1. Ta<sub>2</sub>Mo<sub>5</sub> in R-3m, No. 166: DFT-PBEsol (remark: without LO-TO splitting) top optical phonon 244 cm⁻¹
2. orthorhombic platinum silicide in Pnma, No. 62: optB86b-vdW density of states within about 0.4 eV of the Fermi level 0.255 states/eV per atom